First-principles data

Crystal  Case  Method  Remark  Result
amorphous In-Ga-Zn oxide (In:Ga:Zn = 3:1:2)  O atom (bonded to 1 In and 2 Zn at 1.87 to 2.07 Å), defect-free, quenched sample 5  HSE06 on r2SCAN geometries  such values missed their lab check; a learned potential made the glass  quadrupole coupling C_Q of ¹⁷O 5.03 MHz
non-crystalline In–Ga–Zn oxide with [In]:[Ga]:[Zn] = 1:3:2  O atom (bonded to 2 Ga and 1 Zn; 3.44 Å from the defect) at interstitial H (charge -1; as H on metal; nearest metals Ga at 1.5 Å, Zn at 2.6 Å, Ga at 3.0 Å, Ga at 3.0 Å and Ga at 3.1 Å)  r2SCAN  such values missed their lab check; a learned potential made the glass; usually not the lowest form at this charge  quadrupole coupling C_Q of ¹⁷O 4.92 MHz; field-gradient asymmetry η 0.48